Simulation summary

compound, system, theory, remark, result
"bare cubic TaN(100), distorted", "reaction H2 → H* + H* (on the surface's metal atoms), 1.54 nm² supercell", r2SCAN+rVV10, this method missed its lab check on barriers; a structure isn't fully relaxed; the ideal slab's distortion is peculiar to this cell, activation barrier relative to the adsorbed state 0.33 eV; transition-state energy relative to the separated reactants 0.13 eV
α-cristobalite SiO2(101) with 4.9 single silanols per nm², "etch step (*CH2)2(*O)SiF + H2O(g) → (*CH2)(*O)SiF(OH) + *CH3 (H2O breaking the Si-C back bond; CH2 in place of two of the site's O neighbours), 1.63 nm² cell", rev-vdW-DF2//r2SCAN+rVV10, r2SCAN+rVV10 missed its lab check on barriers, E_a from the adsorbed state 2.21 eV; transition-state energy relative to the separated reactants 1.65 eV; reverse activation energy 2.06 eV
non-crystalline HfO₂ with 6.7 surface OH groups per square nanometer, "reaction O-[C4H12NSi]* + Hf(NEtMe)4 → O-Hf(NEtMe)3* + [C4H12NSi]NEtMe (Hf(NEtMe)4 = tetrakis(ethylmethylamido)hafnium) at a full inhibitor layer of bis(dimethylamino)dimethylsilane (bound by SiMe2(NMe2)2 + H* → SiC4H12N* + C2H7N; 1.7 per nm²), less one molecule per cell,, 1.19 nm² supercell", ωB97M-V//r2SCAN+rVV10, "not checked against measurements; crowded by its periodic images; from a constrained structure, not a true saddle; one patch of a glass that a learned potential made", activation barrier relative to the adsorbed state 1.27 eV
clean anatase TiO₂(101) surface, "reaction HfCl4 → HfCl3* + Cl* (dissociative adsorption), 1.16 nm² surface cell", r2SCAN+rVV10, this method missed its lab check on barriers; a higher saddle may lie on the way, E_a from the adsorbed state 1.01 eV; transition-state energy relative to the separated reactants -1.63 eV; reverse activation energy 0.29 eV
otherwise hydrogen-covered (0001) face of 4H-SiC with bilayer steps, "reaction SiCl4(g) → SiCl3* + Cl* (dissociative adsorption; SiCl3 goes to the C atom and Cl to the Si atom) at an atom of a step's edge and the lower terrace's nearest (bare C and bare Si), 2.62 nm² surface cell", rev-vdW-DF2//r2SCAN+rVV10, r2SCAN+rVV10 missed its lab check on barriers, E_a from the adsorbed state 0.01 eV; transition-state energy relative to the separated reactants -0.34 eV; reverse activation energy 1.97 eV; effective energy barrier (largest climb from any state to any later state on the path) 0.01 eV
"AlN(0001), with OH on three in four of the top Al atoms and H2O on the rest", "etch step *Al + *OH + HF(g) + NH3(g) → *Al-F + H2O(g) + NH3(g) (HF turning OH into H2O, with NH3 as the proton's relay), 1.00 nm² cell", RPBE//r2SCAN+rVV10, "not checked against measurements; a barrierless path may exist; a higher saddle may lie on the way; other bonds change too; the polar slab has an unscreened field; the saddle covers only a later part of the step; the surface is metastable, as it has a lower form", ΔE‡ relative to the initial state of the path 0.95 eV; transition-state energy relative to the separated reactants 0.11 eV
"Ru(0001), with a quarter layer of O in hcp hollows (2×2)", "reaction SiH3(NiPr2) → SiH3* + NiPr2* (dissociative adsorption), 1.01 nm² cell", RPBE//r2SCAN+rVV10, r2SCAN+rVV10 missed its lab check on barriers; a barrierless path may exist, E_a from the adsorbed state 1.61 eV; transition-state energy relative to the separated reactants 1.47 eV
bare tungsten(110), "reaction Ta(NMe2)5 → Ta(NMe2)4* + NMe2* (Ta(NMe2)5 = pentakis(dimethylamido)tantalum) at a full inhibitor layer of bis(dimethylamino)dimethylsilane (bound by SiMe2(NMe2)2 → SiC4H12N* + C2H6N*; 1.3 per nm²), less one molecule per cell,, 1.48 nm² supercell", rev-vdW-DF2//r2SCAN+rVV10, not checked against measurements; its electronic state is in doubt, activation barrier relative to the adsorbed state 1.10 eV
"otherwise clean 2×1 surface of fully strained Si₀.₅Ge₀.₅(001) on Si, in-plane strain −2.0%", "reaction Cl* + H* → HCl(g) (recombinative desorption) at neighbouring atoms of two dimers in one row (Si-Cl and Si-H), 2.36 nm² surface cell", RPBE//r2SCAN+rVV10, r2SCAN+rVV10 missed its lab check on barriers; one random arrangement of the alloy; the saddle may be that of another motion, activation energy 2.07 eV; reverse activation energy from the adsorbed products 0.05 eV; overall energy barrier including desorption (largest rise from any state to a later one) 2.07 eV
"Si₂₈B₆P₄O₇₅ glass (a borophosphosilicate with Si, B and P in the atomic proportions 14:3:2)", "reaction Si-O + NH3 → Si-NH2 + H-O of one molecule with one Si-O bond, for one reaction site picked to give a low-energy transition state, where O joining 1 P and 1 Si at 123° is displaced from Si bonded to 4 O, breaking a 1.66 Å bond", r2SCAN on r2SCAN+rVV10 geometries, "barely checked against measurements; the glass is a bond-switching model; other bonds change too; probably about 0.2 eV too low, to judge by coupled cluster on molecules", activation energy relative to the molecule's lowest-energy state next to the bond 0.81 eV
Si(111) covered by 1 ML H (one per top Si atom), "etch step H2O2(g) → H2O (near the surface, with no covalent bond to it) + O (on its neighbour Si and the site's own Si), with the surface's Si-Si (the named bond) parted (the first reaction of H2O2 near the Si-Si back bond of (*Si)2SiF2; once the site has reacted with 1 HF), 1.15 nm² surface cell", HSE06-D3(BJ)//r2SCAN+rVV10 with a CCSD(T) cluster correction, r2SCAN+rVV10 missed its lab check on barriers; another bond may react more easily, E_a from the adsorbed state 0.74 eV; transition-state energy relative to the separated reactants 0.45 eV; reverse activation energy 5.94 eV; overall activation barrier (maximum energy increase from any state to a subsequent one) 0.74 eV
amorphous Al2O3 with 7.2 OH per nm², "reaction O-H* + HfCpCl3 → O-HfCl3* + CpH (HfCpCl3 = trichloro(cyclopentadienyl)hafnium), 1.11 nm² cell", rev-vdW-DF2//r2SCAN+rVV10, r2SCAN+rVV10 missed its lab check on barriers; a higher saddle may lie on the way; includes a surface proton's move; one patch of a glass that a learned potential made; other bonds change too; the slab has a lower form, activation barrier relative to the adsorbed state 1.07 eV
otherwise bare β2(2×4)-reconstructed GaAs(001) surface, "reaction C2H5* → H* + C2H4(g) (β-hydride elimination; the group's β H atom goes to a surface Ga atom that is bonded to its site) at the two atoms of one dimer (As-C2H5 and bare As), top-layer dimer, 2.55 nm² cell", r2SCAN+rVV10, not checked against measurements; the saddle covers only part of the step, activation energy 1.62 eV; reverse barrier relative to an intermediate state 0.46 eV
Mo(110) + 8.0 F nm⁻² (terrace), "etch step *MoF3 + *F → MoF4(g) (the Mo is an adatom, and takes F from the terrace), 1.12 nm² surface cell", RPBE//r2SCAN+rVV10, not checked against measurements, activation energy 0.29 eV; reverse activation energy from the adsorbed products 0.61 eV
hydroxylated monoclinic ZrO₂(-111) surface with a bridging OH density of 4.5 nm⁻², "reaction OH* + CF3COOH → O2CCF3* + H2O (surface group's replacement), 1.33 nm² surface cell", r2SCAN+rVV10, not checked against measurements; a barrierless path may exist; a higher saddle may lie on the way; a lower path may exist; the product isn't quite the equation's; the saddle covers only a later part of the step, E_a (relative to the path's starting point) 0.04 eV; transition-state energy relative to the separated reactants -1.73 eV; reverse activation energy from the adsorbed products 0.24 eV; overall energy barrier including desorption (largest rise from any state to a later one) 1.02 eV
a-Si₃N₄ slab terminated by NH₂ (4.3 nm⁻²) and NH (4.3 nm⁻²), "reaction NH2* + Hacac → acac* + NH3 (Hacac = acetylacetone (enol)), 1.16 nm² supercell", optB88-vdW//r2SCAN+rVV10, r2SCAN+rVV10 missed its lab check on barriers; a higher saddle may lie on the way; its edge-sharing tetrahedra may be unusually reactive; one patch of a glass that a learned potential made; the slab has a lower form, activation barrier relative to the adsorbed state 0.83 eV; transition-state energy relative to the separated reactants -0.02 eV
bare Cu(100), "reaction Hf(NEtMe)4 → C12H31HfN4* + H* (by C-H scission; Hf(NEtMe)4 = tetrakis(ethylmethylamido)hafnium), 1.01 nm² cell", RPBE//r2SCAN+rVV10, r2SCAN+rVV10 missed its lab check on barriers; crowded by its periodic images, activation barrier relative to the adsorbed state 1.14 eV; transition-state energy relative to the separated reactants 2.81 eV
otherwise H-covered Ge(110), "reaction SiH3CH3(g) → SiH2CH3* + H* (dissociative adsorption) at two bonded surface atoms (bare Ge and bare Ge), 1.36 nm² cell", HSE06-D3(BJ)//r2SCAN+rVV10 with a ωB97M-V cluster correction, r2SCAN+rVV10 missed its lab check on barriers, E_a from the adsorbed state 0.90 eV; transition-state energy relative to the separated reactants 0.41 eV; reverse activation energy 2.18 eV; effective energy barrier (largest climb from any state to any later state on the path) 0.90 eV
H-terminated Si(001)-(2×1) with one subsurface Sb atom directly below the reaction site, "reaction H* + H* → H2(g) (recombinative desorption) at the two atoms of one dimer (Si-H and Si-H), 2.36 nm² surface cell", HSE06-D3(BJ)//r2SCAN+rVV10, r2SCAN+rVV10 missed its lab check on barriers; its electronic state is in doubt, activation energy 2.21 eV; reverse activation energy from the adsorbed products 1.15 eV
otherwise clean silicon (001)-(2×1) surface, "reaction H* + H* → H2(g) (recombinative desorption) at neighbouring atoms of two dimers in one row (Si-H and Sn-H), 2.36 nm² surface cell", RPBE//r2SCAN+rVV10, "r2SCAN+rVV10 missed its lab check on barriers; a state with two lone dangling bonds may have a lower, spin-polarized form", activation energy 1.19 eV; reverse activation energy from the adsorbed products 0.43 eV
"surface-fluorinated β-Ga₂O₃(010), 11.6 F nm⁻²", "ligand transfer F* + SiCl4 → Cl* + SiFCl3, which hands Cl to a top Ga atom (originally bonded to 3 F and 2 O), 1.37 nm² surface cell", rev-vdW-DF2//r2SCAN+rVV10, "r2SCAN+rVV10 missed its lab check on barriers; the surface is metastable, as it has a lower form", E_a from the adsorbed state 0.38 eV; transition-state energy relative to the separated reactants -0.13 eV; reverse activation energy from the adsorbed products 0.48 eV
InN(0001) with co-adsorbed H on surrounding sites, "reaction NH2* + H* → NH* + H2(g) (elimination from an adsorbed fragment; the group's H leaves with the other site's H) at two neighbouring top atoms (In-NH2 and In-H), 3/4 ML H, 1.30 nm² supercell", RPBE//r2SCAN+rVV10, not checked against measurements; the surface rearranged as it relaxed, activation energy 1.69 eV; reverse activation energy from the adsorbed products 0.74 eV
clean Si(001)-2×1 whose outermost atomic layer is Ge, "reaction In (second layer) + Ge (top layer) → In (top layer) + Ge (second layer) (direct exchange between the top two layers; the two bonded atoms swap places directly, with no adatom or vacancy to help), 2.36 nm² surface cell", RPBE//r2SCAN+rVV10, not checked against measurements, activation energy 0.66 eV; reverse activation energy 1.33 eV
bare cobalt(0001), "reaction MoO2Br2 → MoOBr2* + O*, 0.84 nm² supercell", r2SCAN+rVV10, "this method missed its lab check on barriers; from a constrained structure, not a true saddle; the adsorbed molecule has a nearly broken bond", activation barrier relative to the adsorbed state 0.73 eV